DFT results

[r2SCAN+D4] rhombohedral Sb4Se3 (space group R-3m, #166): volume = 29 Å³ per atom
[r²SCAN] Zr2Ni2Si3 (space group Cmcm), neutral Ni vacancy: change of the net moment by a vacancy = 0.00 μB
[r2SCAN+rVV10] hexagonal NbSe (space group P-6m2, #187): density = 8.07 g/cm³, energy above competing phases = 199 meV/atom, cohesive energy = 5.45 eV/atom, states at Fermi level = 0.67 per eV per atom
[HSE06, with the vacuum from r2SCAN] tetragonal Ba3Er2O5I2(001) (space group I4/mmm, #139) (remark: 4f levels left out): ionisation energy by HSE06 at the most stable face = 7.14 eV, electron affinity by HSE06 = 2.12 eV